Simulation summary

formula & system & theory & remark & result \\
\hline
N in a subsurface interstitial site below the Si-terminated (021) surface of C49-TiSi$_{2}$ & axes a < c < b, 1.2 N atoms/nm², most stable site 2.37 to 4.73 Å deep & rev-vdW-DF2 & the real surface would probably be partly covered by its own adatoms & Δz of N from the topmost clean-surface atoms (positive outward) -4.28 Å; closest nitrogen–silicon contact distance 1.85 Å; closest nitrogen–titanium contact distance 2.00 Å; Bader charge on N -2.17 e \\
transition state for nitrogen diffusion into stepped molybdenum(321) & the most weakly bound atom of an adsorbed layer of 5.4 N atoms/nm² (3 per cell), with the others left on the surface, between its most stable site up to 2.15 Å deep and that 2.15 to 4.3 Å deep & rev-vdW-DF2 & - & Δz of N from the topmost clean-surface atoms (positive outward) -3.68 Å; closest nitrogen–molybdenum contact distance 1.94 Å; distance between N and its nearest N neighbour in the adsorbed layer 4.49 Å; Bader charge on N -1.33 e \\
N/TiSi(210) (Si–Ti-terminated surface) & axes b < c < a, the most weakly bound atom of an adsorbed layer of 5.1 N atoms/nm² (5 per cell), with the others left on the surface, most stable site & rev-vdW-DF2 & - & Δz of N from the topmost clean-surface atoms (positive outward) -0.36 Å; closest nitrogen–silicon contact distance 1.80 Å; closest nitrogen–titanium contact distance 1.90 Å; distance between N and its nearest N neighbour in the adsorbed layer 2.67 Å; Bader charge on N -1.81 e \\
subsurface interstitial N under the Si-terminated MnP-type RhSi(011) surface & axes b < a < c, the most weakly bound atom of an adsorbed layer of 10.1 N atoms/nm² (8 per cell), with the others left on the surface, most stable site up to 2.15 Å deep & rev-vdW-DF2 & a whole plane shifted sideways, so it may depend on the slab's size; in this small cell a structure with slid planes lies lower & Δz of N from the topmost clean-surface atoms (positive outward) -0.45 Å; closest nitrogen–silicon contact distance 1.74 Å; closest nitrogen–rhodium contact distance 2.06 Å; distance between N and its nearest N neighbour in the adsorbed layer 2.75 Å; Bader charge on N -1.65 e \\